crystal; symmetry; case; theory; remark; result
CoTeMoO6; No. 18; two-dimensional crystal, 1 monolayer; HISS; not the ground state; "orientationally averaged effective hole mass (harmonic average) 4.161 mₑ; largest local magnetic moment (spin contribution) 2.723 μB"
ordered In0.5Al0.5S; No. 46; -; GGA-PBEsol; -; "orientationally averaged effective hole mass (harmonic average) 0.499 mₑ; GH 22.05 GPa; polycrystalline Young's modulus (Hill) 54.78 GPa; VRH Poisson's ratio 0.242; polycrystalline P-wave velocity 4.178 km/s"
ZnTiO3; Cmc21; -; OFR2; -; orientationally averaged effective hole mass (harmonic average) 1.766 mₑ
MgBeHg4S6; No. 8; -; r2SCAN meta-GGA; -; "orientationally averaged effective hole mass (harmonic average) 0.392 mₑ; GH 20.63 GPa; polycrystalline Young's modulus (Hill) 55.83 GPa; excess enthalpy over a mechanical mixture of Cmc21 MgHg2S3 and Cmc21 BeHg2S3 7.649 meV per atom; VRH Poisson's ratio 0.353; polycrystalline P-wave velocity 3.834 km/s"
ZrSSe; No. 10; two-dimensional crystal, N = 2 layers; vdW-DF; -; orientationally averaged effective hole mass (harmonic average) 0.199 mₑ
BaTiAsPO8; No. 143; -; GGA-PBEsol; -; "orientationally averaged effective hole mass (harmonic average) 2.916 mₑ; median of the optical transition energies 7.886 eV; excess enthalpy over a mechanical mixture of P-3 BaTiAs2O8 and P-3 BaTiP2O8 4.309 meV per atom"
Cd4ZnTe5; Cm; -; N12; -; orientationally averaged effective hole mass (harmonic average) 0.156 mₑ
HgZn4STe4; Imm2; -; GGA-PBEsol; -; "orientationally averaged effective hole mass (harmonic average) 0.145 mₑ; GH 22.91 GPa; polycrystalline Young's modulus (Hill) 59.92 GPa; VRH Poisson's ratio 0.308; polycrystalline P-wave velocity 3.667 km/s"
Mo5Se9Te; Cm; -; r²SCAN+D3(BJ); -; orientationally averaged effective hole mass (harmonic average) 0.958 mₑ
Hf2Ni2AlSb; I-42d; -; GGA-PBEsol; doubtful; orientationally averaged effective hole mass (harmonic average) 0.657 mₑ
VRe2O8; No. 164; -; r²SCAN+rVV10; doubtful: the gap is so narrow that the bands may be inverted; orientationally averaged effective hole mass (harmonic average) 0.940 mₑ
Cs3NaAu2As2; Pm; -; GGA-PBEsol; -; orientationally averaged effective hole mass (harmonic average) 1.040 mₑ
Cd2ZnSeTe2; No. 8; -; GGA-PBEsol; -; "orientationally averaged effective hole mass (harmonic average) 0.151 mₑ; GH 17.78 GPa; polycrystalline Young's modulus (Hill) 47.52 GPa; VRH Poisson's ratio 0.336; polycrystalline P-wave velocity 3.521 km/s"
double perovskite La2NiPtO6; -; -; GGA-PBEsol; -; "orientationally averaged effective hole mass (harmonic average) 2.714 mₑ; GH 54.34 GPa; polycrystalline Young's modulus (Hill) 147.5 GPa; largest local magnetic moment (spin contribution) 1.432 μB; VRH Poisson's ratio 0.357; polycrystalline P-wave velocity 5.351 km/s"
FrAsH; C2/m; -; r2SCAN meta-GGA; -; orientationally averaged effective hole mass (harmonic average) 0.650 mₑ
Sr4SiGeO8; Cmmm; -; HSE06 hybrid DFT; doubtful; orientationally averaged effective hole mass (harmonic average) 1.402 mₑ